Computed values

At the HSE06 level, La4O24ReW5 (No. 1) shows a cell volume per atom of 15 Å3/atom.
At the r2SCAN level, CGeMn3 (No. 221) shows a net magnetic moment μ of 0.0 μ_B/atom.
According to r2SCAN+rVV10, AgAlBeTe3 (No. 8) has a shear modulus μ of 23 GPa and an E-modulus of 60 GPa.
According to HSE06, ThO(CO3) (P-62c) has a calculated smallest direct gap of 6.19 eV.
At the r2SCAN level, C2N3SiZr4 (No. 156) shows a net magnetic moment μ of 0.0 μ_B/atom.
At the r2SCAN level, La2FeIr3 (R-3m) shows a ΔH_f of -0.6 eV/atom.
According to rev-vdW-DF2, AlSbTe3 (No. 164) has a ΔH_f of -0.2 eV/atom.
At the r2SCAN level, an AlCTa3(130) slab (No. 63) shows an E_surf of 2.3 J/m².